{"compound": "HfZrO₄ (HZO)", "space_group": "Cmmm", "system": "Pt dopant on a Zr site, atoms exchanged with reservoirs of the pure elements", "method": "r2SCAN with HSE06 band edges", "remark": "not checked against measurements", "defect formation energy at mid-gap [eV]": 9.68, "lowest-formation-energy charge state at midgap [e]": 0.00}
{"compound": "Zn₂SnO₄ (zinc orthostannate)", "space_group": "P4₁22", "system": "B at an interstitial site, atoms exchanged with reservoirs of the pure elements", "method": "r2SCAN with HSE06 band edges", "remark": "a lower state may be missing; not checked against measurements", "defect formation energy at mid-gap [eV]": -2.60, "lowest-formation-energy charge state at midgap [e]": 3}
{"compound": "zinc-blende ZnS", "space_group": "F-43m", "system": "Cd dopant on a Zn site, atoms exchanged with reservoirs of the pure elements", "method": "r2SCAN with HSE06 band edges", "remark": "not checked against measurements", "defect formation energy at mid-gap [eV]": 0.52, "lowest-formation-energy charge state at midgap [e]": 0.00}
{"compound": "Al₄Sb₃As", "space_group": "P-43m", "system": "H dopant on a Sb site, ordered compound, μ_i set to the pure elements", "method": "r2SCAN+rVV10 with HSE06 band edges", "remark": "not checked against measurements", "defect formation energy at mid-gap [eV]": 2.80, "lowest-formation-energy charge state at midgap [e]": 0.00}
{"compound": "tellurobismuthite (bismuth telluride)", "system": "O dopant on a Te site, Wyckoff site 6c, coordinated by 3 Bi and 2 Te at an average distance of 3.36 Å, chemical potentials set to those of the pure elements", "method": "rev-vdW-DF2 with HSE06 band edges", "remark": "not checked against measurements", "defect formation energy at mid-gap [eV]": -0.68, "lowest-formation-energy charge state at midgap [e]": 0.00}
{"compound": "MgZnSe₂", "space_group": "P-4m2", "system": "Ta dopant on a Zn site, ordered compound, μ_i set to the pure elements", "method": "r2SCAN+rVV10 with HSE06 band edges", "remark": "not checked against measurements", "defect formation energy at mid-gap [eV]": 2.27, "lowest-formation-energy charge state at midgap [e]": 1}
{"compound": "stibnite Sb2S3", "space_group": "Pnma", "system": "Ge on S's site, on the 4c site with 3 Sb neighbours at a mean 2.75 Å, with the pure elements as reservoirs", "method": "rev-vdW-DF2 with HSE06 band edges", "remark": "not checked against measurements", "defect formation energy at mid-gap [eV]": 1.51, "lowest-formation-energy charge state at midgap [e]": 2}
{"compound": "tetragonal barium titanate", "system": "Pt at an interstitial site, atoms exchanged with reservoirs of the pure elements", "method": "rev-vdW-DF2 with HSE06 band edges", "remark": "the perfect host is probably unstable at 0 K; a lower state may be missing; not checked against measurements", "defect formation energy at mid-gap [eV]": 3.60, "lowest-formation-energy charge state at midgap [e]": 2}
{"compound": "InAlP₂", "space_group": "P-4m2", "system": "Zn at an interstitial site, atoms exchanged with reservoirs of the pure elements", "method": "r2SCAN with HSE06 band edges", "remark": "a lower state may be missing; not checked against measurements", "defect formation energy at mid-gap [eV]": 1.89, "lowest-formation-energy charge state at midgap [e]": 2}
{"compound": "GaAl₃P₄", "space_group": "P-43m", "system": "Mg dopant on an Al site, ordered compound, μ_i set to the pure elements", "method": "rev-vdW-DF2 with HSE06 band edges", "remark": "not checked against measurements", "defect formation energy at mid-gap [eV]": 0.76, "lowest-formation-energy charge state at midgap [e]": -1}
{"compound": "CdTe (cadmium telluride)", "system": "Sr dopant on a Cd site, atoms exchanged with reservoirs of the pure elements", "method": "HSE06 hybrid DFT", "remark": "not checked against measurements", "defect formation energy at mid-gap [eV]": -1.54, "lowest-formation-energy charge state at midgap [e]": 0.00, "E_form at the VBM (q = 0) [eV]": -1.54}
{"compound": "bixbyite yttrium oxide", "system": "Ni at an interstitial site, atoms exchanged with reservoirs of the pure elements", "method": "rev-vdW-DF2 with HSE06 band edges", "remark": "a lower state may be missing; not checked against measurements", "defect formation energy at mid-gap [eV]": 2.76, "lowest-formation-energy charge state at midgap [e]": 1}
{"compound": "Al₂SbAs", "space_group": "P-4m2", "system": "F at an interstitial site, ordered compound, μ_i set to the pure elements", "method": "r2SCAN+rVV10 with HSE06 band edges", "remark": "a lower state may be missing; not checked against measurements", "defect formation energy at mid-gap [eV]": -3.39, "lowest-formation-energy charge state at midgap [e]": -1}
{"compound": "GaSb (gallium antimonide)", "system": "Br dopant on a Sb site, atoms exchanged with reservoirs of the pure elements", "method": "HSE06 hybrid DFT", "remark": "an unsure finite-size correction; not checked against measurements", "defect formation energy at mid-gap [eV]": 1.16, "lowest-formation-energy charge state at midgap [e]": 2, "E_form at the VBM (q = +2) [eV]": 0.28, "E_form at the VBM (q = +1) [eV]": 0.85}
{"compound": "rhombohedral bismuth selenide", "space_group": "R-3m", "system": "Ir dopant on a Bi site, atoms exchanged with reservoirs of the pure elements", "method": "HSE06 hybrid DFT", "remark": "a hybrid suits this metal reservoir poorly; not checked against measurements", "defect formation energy at mid-gap [eV]": 0.61, "lowest-formation-energy charge state at midgap [e]": 0.00, "E_form at the VBM (q = 0) [eV]": 0.61}
{"compound": "wurtzite beryllium oxide", "system": "K dopant on a Be site, atoms exchanged with reservoirs of the pure elements", "method": "r2SCAN with HSE06 band edges", "remark": "not converged with the cell's size; not checked against measurements", "defect formation energy at mid-gap [eV]": 7.55, "lowest-formation-energy charge state at midgap [e]": -1}
{"compound": "MgZnO₂", "space_group": "Pmc2₁", "system": "Ag at an interstitial site, ordered compound, μ_i set to the pure elements", "method": "r2SCAN with HSE06 band edges", "remark": "a lower state may be missing; not checked against measurements", "defect formation energy at mid-gap [eV]": 3.21, "lowest-formation-energy charge state at midgap [e]": 1}
{"compound": "InAl₃As₄", "space_group": "P-43m", "system": "P at an interstitial site, ordered compound, μ_i set to the pure elements", "method": "r2SCAN with HSE06 band edges", "remark": "a lower state may be missing; not checked against measurements", "defect formation energy at mid-gap [eV]": 2.89, "lowest-formation-energy charge state at midgap [e]": 1}
{"compound": "β-gallium oxide", "space_group": "C2/m", "system": "P dopant on an O site, Wyckoff letter i, multiplicity 4, first shell of 3 Ga, mean neighbour distance 1.87 Å, atoms exchanged with the pure elements", "method": "r2SCAN with HSE06 band edges", "remark": "an unsure finite-size correction; not checked against measurements", "defect formation energy at mid-gap [eV]": 4.51, "lowest-formation-energy charge state at midgap [e]": 5}
{"compound": "Pb₂ZrTiO₆ (PZT 50/50)", "space_group": "R3m", "system": "Fe dopant on a Ti site, atoms exchanged with reservoirs of the pure elements", "method": "HSE06 hybrid DFT", "remark": "a hybrid suits this metal reservoir poorly; not checked against measurements", "defect formation energy at mid-gap [eV]": 4.86, "lowest-formation-energy charge state at midgap [e]": -1, "E_form at the VBM (q = +1) [eV]": 6.31, "E_form at the VBM (q = -1) [eV]": 6.82, "E_form at the VBM (q = -4) [eV]": 14.85}
{"compound": "Ga3AlP4", "space_group": "P-43m", "system": "Ru on Al's site, an ordered alloy, in the growth that favours it most, with chemical potentials relative to the elements of -0.7 eV for Ru and -0.81 eV for Al", "method": "r2SCAN with HSE06 band edges", "remark": "not checked against measurements", "defect formation energy at mid-gap [eV]": 2.34}
{"compound": "Aurivillius-phase SrBi2Ta2O9", "space_group": "Cmc21", "system": "Mn on Sr's site, with the pure elements as reservoirs", "method": "HSE06 hybrid DFT", "remark": "a hybrid suits this metal reservoir poorly; not checked against measurements", "defect formation energy at mid-gap [eV]": 3.13, "lowest-formation-energy charge state at midgap [e]": 0.00, "E_form at the VBM (q = +3) [eV]": 0.41, "E_form at the VBM (q = +2) [eV]": 0.88, "E_form at the VBM (q = +1) [eV]": 1.53, "E_form at the VBM (q = 0) [eV]": 3.13}
{"compound": "MgZn₇Se₈", "space_group": "F-43m", "system": "Bi dopant on a Se site, site 16e of an ordered alloy, 4 Zn neighbours, ⟨d⟩ = 2.47 Å, all Δμ = 0 (elemental references)", "method": "HSE06 hybrid DFT", "remark": "not checked against measurements", "defect formation energy at mid-gap [eV]": 3.41, "lowest-formation-energy charge state at midgap [e]": 0.00, "E_form at the VBM (q = +2) [eV]": 2.44, "E_form at the VBM (q = +1) [eV]": 2.66, "E_form at the VBM (q = 0) [eV]": 3.41, "E_form at the VBM (q = -1) [eV]": 4.71}
{"compound": "As₂Se₃ (arsenic triselenide)", "space_group": "C2/m", "system": "Ta at an interstitial site, atoms exchanged with reservoirs of the pure elements", "method": "HSE06 hybrid DFT", "remark": "a lower state may be missing; the guest may have taken a host atom's site; a hybrid suits this metal reservoir poorly; not checked against measurements", "defect formation energy at mid-gap [eV]": -0.67, "lowest-formation-energy charge state at midgap [e]": 3, "E_form at the VBM (q = +3) [eV]": -2.20}
{"compound": "InSb (indium antimonide)", "system": "C at an interstitial site, atoms exchanged with reservoirs of the pure elements", "method": "HSE06 hybrid DFT", "remark": "an unsure finite-size correction; a lower state may be missing; not checked against measurements", "defect formation energy at mid-gap [eV]": 4.95, "lowest-formation-energy charge state at midgap [e]": 1, "E_form at the VBM (q = +1) [eV]": 4.77, "E_form at the VBM (q = 0) [eV]": 5.13}
{"compound": "YAl₃N₄", "space_group": "Cm", "system": "Rh dopant on an Al site, ordered alloy structure, 2a position with 4 bonds to N averaging 1.95 Å in the host, growth conditions minimizing the defect formation energy, μ − μ(element) = -0.1 eV for Rh and -2.23 eV for Al", "method": "r2SCAN with HSE06 band edges", "remark": "the host itself is unstable; the chemical potentials are unsure; not checked against measurements", "defect formation energy at mid-gap [eV]": 3.28}
{"compound": "MgZn₃Se₄", "space_group": "P-43m", "system": "B at an interstitial site, ordered compound, μ_i set to the pure elements", "method": "HSE06 hybrid DFT", "remark": "a lower state may be missing; not checked against measurements", "defect formation energy at mid-gap [eV]": 3.80, "lowest-formation-energy charge state at midgap [e]": 1, "E_form at the VBM (q = +3) [eV]": 0.45, "E_form at the VBM (q = +1) [eV]": 2.48, "E_form at the VBM (q = 0) [eV]": 4.65, "E_form at the VBM (q = -1) [eV]": 6.98}
{"compound": "MgAl2O4 spinel", "space_group": "Fd-3m", "system": "interstitial Li, with the pure elements as reservoirs", "method": "r2SCAN with HSE06 band edges", "remark": "a lower state may be missing; not checked against measurements", "defect formation energy at mid-gap [eV]": 0.36, "lowest-formation-energy charge state at midgap [e]": 1}
{"compound": "orthorhombic perovskite lead zirconate", "space_group": "Pbam", "system": "Ru at an interstitial site, atoms exchanged with reservoirs of the pure elements", "method": "HSE06 hybrid DFT", "remark": "a lower state may be missing; a hybrid suits this metal reservoir poorly; not checked against measurements", "defect formation energy at mid-gap [eV]": 1.95, "lowest-formation-energy charge state at midgap [e]": 2, "E_form at the VBM (q = +4) [eV]": -4.70, "E_form at the VBM (q = +3) [eV]": -3.49, "E_form at the VBM (q = +2) [eV]": -1.98, "E_form at the VBM (q = +1) [eV]": 0.11}
{"compound": "CuAu-ordered GaAlAs₂", "system": "I dopant on an As site, ordered compound, μ_i set to the pure elements", "method": "r2SCAN with HSE06 band edges", "remark": "not checked against measurements", "defect formation energy at mid-gap [eV]": 1.96, "lowest-formation-energy charge state at midgap [e]": 2}
{"compound": "Si₂CN₄ (silicon carbodiimide nitride)", "space_group": "Aea2", "system": "Br dopant on a N site, Wyckoff site 8b, CN = 1 (C), d_avg = 1.21 Å, elemental reservoirs", "method": "r2SCAN with HSE06 band edges", "remark": "not converged with the cell's size; not checked against measurements", "defect formation energy at mid-gap [eV]": 2.14, "lowest-formation-energy charge state at midgap [e]": 0.00}